First-principles data

With r²SCAN, we obtain for a selenium substitutional on oxygen in m-ZrO$_{2}$ (net charge +2, at the O lattice position having 3 Zr atoms 2.05 to 2.16 Å away) (remark: such values missed their lab check, which had only other elements) an initial-state Zr 3d binding-energy shift from the perfect crystal (one atom 2.3 Å from the defect's centre) of 0.26 eV, an initial-state Zr 3d binding-energy shift from the perfect crystal (one atom 2.4 Å from the defect's centre) of 0.36 eV, an initial-state Zr 3d binding-energy shift from the perfect crystal (one atom 2.6 Å from the defect's centre) of 0.58 eV, an initial-state Zr 3d binding-energy shift from the perfect crystal (one atom 3.2 Å from the defect's centre) of 0.35 eV and an initial-state Zr 3d binding-energy shift from the perfect crystal (one atom 3.9 Å from the defect's centre) of 0.52 eV.